Simulation summary

At the PBEsol level, GaAl2Ag3Au3Y3 (Imm2) (+3.6% uniaxial strain along [001], other dimensions held) shows an average DOS within approximately ±0.4 eV of the Fermi level of 0.387 states/eV per atom, a ΔE vs. the undeformed cell of 8.826 meV per atom and an applied uniaxial stress (σ > 0 for tension) of 3.914 GPa.
At the r²SCAN level, TiNa2RbCsTe4 (P2) shows a heat of formation of -1.13 eV/atom.
At the PBEsol level, TiRuHfSi2 (I-4m2) shows a min. optical phonon freq. at Γ (imag. as negative) of 110.5 cm^-1.
At the r2SCAN+D3(BJ) level, LiCa2AsO (P4/mmm) shows an electron effective mass of 0.22 m₀.
At the PET-OMat-S (machine-learned potential) level, Sr2N2H (C2/c) shows a volume per atom of 18.3 Å3/atom.
At the PBEsol+DMFT level, L21 Fe2MnSi (-0.8% biaxial strain in the (110) plane) shows a calculated VBM–CBM gap of 0.00 eV.
According to MVS, GaNi2Y2 (Immm) has an average DOS within approximately ±0.2 eV of the Fermi level of 0.586 states/eV per atom.
At the PBEsol level, Al3BP3As (Pmm2) (+0.75% biaxial strain in the (001) plane) (remark: doubtful) shows a static dielectric constant ε_0 of 11.6.
At the r2SCAN+rVV10 level, TiSnS3Se (Cm) shows an average DOS within approximately ±0.2 eV of the Fermi level of 0.148 states/eV per atom.
At the PBEsol level, Al7Ag (Fm-3m) shows a calculated VBM–CBM gap of 0.00 eV.
At the r²SCAN level, marcasite-type RuSb2 (Pnnm) shows a highest Gamma-point phonon wavenumber of the calculated cell of 243.4 cm^-1.
According to MACE-MPA-0 (machine-learned potential), ordered Rb0.5K1.5NaP (P3m1) (on the lattice of RbK3Na2As2) has a min. optical phonon freq. at Γ (imag. as negative) of 57.74 cm^-1.